## Li5USe5 [C2/m, monoclinic]
DFT (r2SCAN) results
formation energy from the elements: -1.4 eV/atom

## Pd15CuBi4 [P4/mmm, tetragonal]
DFT (r2SCAN) results
interband imaginary permittivity ε″ at 3 eV: 12
interband imaginary permittivity ε″ at 5 eV: 6.8

## NaPuSiS4 [P-1]
r2SCAN shifted to the HSE06 gap results
n(0): 2.11
high-frequency dielectric constant: 4.45
optical constant n at 589 nm: 2.18
birefringence Δn at long wavelengths: 0.113
birefringence (λ = 589 nm): 0.139
V-number: 17

## γ′-TaCo3
DFT (r2SCAN) results
total DOS at the Fermi energy calculated with SOC: 0.67 per eV per atom
cohesive energy including spin-orbit coupling: 5.43 eV/atom

## Pb4O(BO3)(PO4) [P21/c]
DFT (r2SCAN) results
⟨V_Bader⟩(Pb): 22.5 Å³
⟨V_Bader⟩(B): 1.7 Å³
⟨V_Bader⟩(P): 2.9 Å³
⟨V_Bader⟩(O): 15.0 Å³

## La2Pt4As3P [P-4m2]
DFT (r2SCAN) results
⟨V_Bader⟩(La): 20.9 Å³
⟨V_Bader⟩(Pt): 21.0 Å³
⟨V_Bader⟩(As): 17.3 Å³
⟨V_Bader⟩(P): 16.3 Å³

## Mg6ZnSn [Amm2, orthorhombic]
DFT (r2SCAN) results
interband imaginary permittivity ε″ at 0.5 eV: 136
interband imaginary permittivity ε″ at 0.75 eV: 103
interband imaginary permittivity ε″ at 1 eV: 78
interband imaginary permittivity ε″ at 1.25 eV: 63
interband imaginary permittivity ε″ at 1.5 eV: 41
interband imaginary permittivity ε″ at 2 eV: 18

## Ba2MgAsP [Cmc21, orthorhombic]
r2SCAN+rVV10 results
electron occupation of the 3p subshell per phosphorus atom: 5.0
phosphorus 3p band centre (filled states only, valence band top at zero): -1.44 eV

## LaYAu4 [P4/mmm, tetragonal]
DFT (r2SCAN) results
closest Au–Au contact distance: 2.93 Å
d_NN(Y–Au): 2.98 Å
d_NN(La–Au): 3.15 Å

## CuAgAuGa [F-43m, cubic]
DFT (r2SCAN) results
volume per atom: 15 Å³ per atom

## Ca2MgPt3Ga4 [P-4m2, tetragonal]
DFT (r2SCAN) results
CIELAB lightness L*: 86
a* coordinate in CIELAB color space: 0.00
b* value: 11
C* value in CIELAB color space: 11

## Ba3Sc2NpO9 [P-3m1, trigonal]
r2SCAN+U results
formation energy from the elements: -3.5 eV/atom

## Co5Rh [C2/m]
DFT (r2SCAN) results
stiffness matrix element C46: -4.4 GPa

## Nb6Mo5Ga [Immm, orthorhombic]
DFT (r2SCAN) results
width of the hyperbolic frequency range: 0.00 eV
avg. Im ε_inter for λ from 800 to 2500 nm: 61

## SrCu2Ga3 [Cmcm, orthorhombic]
DFT (r2SCAN) results
electron occupation of the 3d subshell per copper atom: 9.7
Cu 3d-band center vs. E_F (occupied states): -3.64 eV
electron occupation of the 4s subshell per gallium atom: 1.2
Ga 4s-band center vs. E_F (occupied states): -6.95 eV
electron occupation of the 4p subshell per gallium atom: 2.6
Ga 4p-band center vs. E_F (occupied states): -3.32 eV

## CaCrF5 [C2/c, monoclinic]
r2SCAN+U results
main component V_zz of the EFG tensor at Ca: -2.42 ×10²¹ V/m²
η_Q(Ca): 0.57
Ca quadrupolar coupling magnitude: 2.39 MHz
maximum calcium nuclear quadrupole resonance (NQR) frequency: 0.495 MHz
main component V_zz of the EFG tensor at Cr: 5.21 ×10²¹ V/m²
η_Q(Cr): 0.96

## Sr2RhCu3 [Fmmm, orthorhombic]
DFT (r2SCAN) results
⟨V_Bader⟩(Sr): 19.4 Å³
⟨V_Bader⟩(Rh): 28.3 Å³
⟨V_Bader⟩(Cu): 21.4 Å³

## ZrNiCuAl [P63mc, hexagonal]
DFT (r2SCAN) results
interband imaginary permittivity ε″ at 3 eV: 16
interband imaginary permittivity ε″ at 5 eV: 9.7

## C12H12Eu2O16 [P-1, triclinic]
hybrid DFT (HSE06) results
theoretical band gap: 2.8 eV

## TaVPdAu [P4mm, tetragonal]
DFT (r2SCAN) results
total DOS at the Fermi energy calculated with SOC: 0.43 per eV per atom

## MgTa2S4 [Imm2]
DFT (r2SCAN) results
r2SCAN band gap without spin-orbit coupling: 0.29 eV

## MgCo4O8 [C2/m, monoclinic]
r2SCAN+U results
stiffness matrix element C46: -3.1 GPa

## La2AgAuSn2 [P3m1]
DFT (r2SCAN) results
G-modulus: 36.6 GPa
Young's modulus: 93.6 GPa
Poisson ratio: 0.28
D_calc: 8.55 g cm⁻³
B: 65.7 GPa
universal anisotropy index A^U: 0.67

## Fr2KAmCl6 [Fm-3m, cubic]
r2SCAN+rVV10 results
m_e* (DOS): 5.3 m0
conduction-band effective DOS at room temperature: 3.1e+20 cm⁻³
ΔE to next CB (same spin): 3.10 eV
energy offset to the CBM of the other spin channel: 2.56 eV
hole effective mass m_p*: 33 m0
valence-band density-of-states effective mass: 12 m0